(130)-oriented BaPdS2 surface (Cmcm, No. 63) by r²SCAN+rVV10 => surface formation energy 0.70 J/m^2
(103)-oriented Y2BC2 surface (I4/mmm, No. 139) by PBEsol => surface formation energy 1.83 J/m^2
Cs2Te (dicesium telluride) (Pnma, No. 62), (111)-oriented surface by r²SCAN+rVV10 (remark: perhaps lowered by a distortion) => surface formation energy 0.31 J/m^2
(211)-oriented Co7Ni8Ga surface (P4/mmm, No. 123) by r2SCAN => surface formation energy 2.39 J/m^2
(100)-oriented LiCuPo surface (F-43m, No. 216) by r2SCAN => surface formation energy 0.53 J/m^2
schiavinatoite (NbBO4), (112)-oriented surface by r2SCAN => surface formation energy 0.97 J/m^2
NaBaBr3 (Pnma), (100) surface by r2SCAN => surface formation energy 0.23 J/m^2
(100)-oriented skutterudite cobalt triantimonide surface, no spin by r2SCAN (remark: may be polar) => surface formation energy 0.92 J/m^2
(211)-oriented Zn2AsI surface (I-42d, No. 122) by r²SCAN+rVV10 => surface formation energy 0.52 J/m^2
CrB3 (R-3m), (01-15) surface, no spin by r2SCAN => surface formation energy 2.72 J/m^2
(010)-oriented Cs3AlSb2 surface (P21/c, No. 14) by r²SCAN+rVV10 (remark: perhaps lowered by a distortion) => surface formation energy 0.30 J/m^2
SmHgW2O8 (P-1), (011) surface by r²SCAN+rVV10 (remark: perhaps lowered by a distortion) => surface formation energy 0.83 J/m^2